First-principles data

r2SCAN on r2SCAN+rVV10 geometries gives a surface Mo atom (bonded to 2 O and 10 Mo, and to O of the adsorbate; 1.1 Å below the adsorbate-free surface's top heavy atom) beside reacted MeSO3H (split into CH3O3S (on Mo) and H (on O)) on (110) surface of molybdenum with a 2×1 superstructure of oxygen in threefold hollows at half-monolayer coverage (surface concentration Γ = 0.89 nm⁻²) (remark: other products may be lower) a ground-state partial charge on Mo from Bader analysis of 0.75 e and a final-state Bader charge of Mo, including the core-hole charge of 0.29 e.